We ran PET-OMat-S (machine-learned potential) on CuHf2P3 [P-4m2] and found that its C44 is 8.94 GPa, its Hill-averaged Poisson ratio is 0.386, its speed of sound (longitudinal, polycrystalline) is 4.363 km s⁻¹, its transverse elastic wave velocity in the polycrystal is 1.879 km s⁻¹ and its θD^el is 247.7 K.
We ran PET-OMat-S (machine-learned potential) on BaCa2Br6 [No. 162] and found that its C44 is 9.82 GPa, its Hill-averaged Poisson ratio is 0.338, its speed of sound (longitudinal, polycrystalline) is 2.917 km s⁻¹, its transverse elastic wave velocity in the polycrystal is 1.442 km s⁻¹ and its θD^el is 143.2 K.